Computed values

| Formula | Space group | System | Functional | Remark | Result |
|---|---|---|---|---|---|
| TaNbAsP(100) | Imm2, No. 44 | 5.0 Å film | DFT-PBEsol | - | γ_surf 2.69 J/m² |
| SnSiGe2 | P3m1, No. 156 | silicon-site indium (site 3 of 3), 1 in 9 | optB86b-vdW | doubtful: it includes the strain energy of another functional's geometry | substitution energy 0.06 eV |